When Ca3Ge5 [#63] is calculated with r²SCAN, the ε′(633 nm) is 8.5 and the imaginary part of the relative permittivity at 633 nm is 18. When In5La6Ge [#65] is calculated with r²SCAN, the occupation n_5p per In atom is 1.9, the In 5p-band center vs. EF (occupied states) is -1.51 eV, the occupation n_4s per Ge atom is 1.4, the Ge 4s-band center vs. EF (occupied states) is -8.04 eV, the occupation n_4p per Ge atom is 2.8 and the Ge 4p-band center vs. EF (occupied states) is -1.82 eV. We ran r2SCAN+rVV10 on IrLa4Se2S [#10] and found that its dip position in the reflection spectrum is 610 nm and its reflectance at the dip minimum is 20 %. When C18H14FNO3S [#2] is calculated with HSE06, the calculated lowest direct bandgap is 4.28 eV and the calculated band gap with SOC is 4.21 eV. When Ni5Ir2Zn [Fmm2] is calculated with r²SCAN, the first-neighbor distance r(Ni–Zn) is 2.52 Å, the first-neighbor distance r(Ni–Ir) is 2.53 Å and the Ni–Ni nearest-neighbor distance is 2.53 Å. We ran r²SCAN on TiCr2Ag3Se6 [#12] and found that its occupation n_4p per Se atom is 4.7 and its Se 4p-band center vs. EF (occupied states) is -3.60 eV. When InCu3Sr2Ge4 [#115] is calculated with r²SCAN, the interband ε2 averaged over 800–2500 nm is 21. When CuScSi [#11] is calculated with r²SCAN, the R(450 nm) is 49 %, the R(550 nm) is 53 %, the R(633 nm) is 50 % and the R(650 nm) is 50 %. We ran r2SCAN+rVV10 on KTaSe3 [P63mc] and found that its density of states at the Fermi level is 0.12 per eV per atom. When IrYSi [#129] is calculated with r²SCAN, the unscreened free-electron (Drude) plasma energy is 3.07 eV, the minimum unscreened plasma energy over polarizations is 2.88 eV, the lowest volume plasmon energy Ep is 17.95 eV, the total solar absorptance of an opaque surface is 51 %, the visible light transmission (VLT) through a 10 nm film is 31 % and the spectral width of the indefinite-permittivity range is 0.00 eV. We ran r²SCAN on Y2RuAu [P4/mmm] and found that its ΔEf is -0.7 eV per atom. We ran r²SCAN on Y2HfO5 [P21/c] and found that its cell volume per atom is 13 Å^3/atom. When Rb2Pu3O14Se2 [#2] is calculated with r²SCAN, the ΔEf is -2.2 eV per atom. We ran r2SCAN+rVV10 on Cd2SiS4 [#121] and found that its conduction-band effective mass is 0.27 mₑ. When Pt8Zn2Ge [C2/m] is calculated with r²SCAN, the ΔEf is -0.3 eV per atom. When Ni4Fe3V2 [#12] is calculated with r²SCAN, the ΔEf is -0.1 eV per atom.